Compound; Symmetry; Functional; Result
Sr₂NiBiN; P4/mmm; r2SCAN; "minimum Ni–N interatomic distance 1.78 angstrom; minimum Sr–N interatomic distance 2.88 angstrom; minimum Sr–Bi interatomic distance 3.38 angstrom"
BaPtP₂; Cm; r2SCAN; calculated band gap 0.00 eV